First-principles data

NiPt(CN)6 (nickel(II) hexacyanoplatinate(IV)) (Fm-3m, No. 225) | DFT-HSE06 | high-frequency dielectric constant 2.41 | refractive index (RI) 1.55 | birefringence Δn 0.000 | electronic zero-frequency reflectivity R(0) 0.047 | electronic polarizability volume 21.5 Å³ per formula unit
Ca6NbO8 (Fm-3m) | PBEsol+U | high-frequency dielectric constant 3.86 | ionic dielectric constant 9.26 | refractive index (RI) 1.97 | birefringence Δn 0.000 | electronic zero-frequency reflectivity R(0) 0.106 | electronic polarizability volume 24.6 Å³ per formula unit
PbTaF7 (P21/m) | DFT-r2SCAN | high-frequency dielectric constant 2.85 | ionic dielectric constant 16.2 | refractive index (RI) 1.69 | birefringence Δn 0.038 | electronic zero-frequency reflectivity R(0) 0.065 | electronic polarizability volume 11.1 Å³ per formula unit
TbVO4 (terbium orthovanadate) (I4_1/amd, No. 141) | DFT-HSE06 | high-frequency dielectric constant 3.79 | refractive index (RI) 1.95 | birefringence Δn 0.181 | electronic zero-frequency reflectivity R(0) 0.103 | electronic polarizability volume 9.26 Å³ per formula unit